Calculated properties

Zr2TaNb2Fe in C2/m by HSE (remark: doubtful: it includes the strain energy of another functional's geometry) => enthalpy of mixing ΔH_mix from the R-3m end members Zr2Nb3Fe and Zr2Ta3Fe 0.786 meV per atom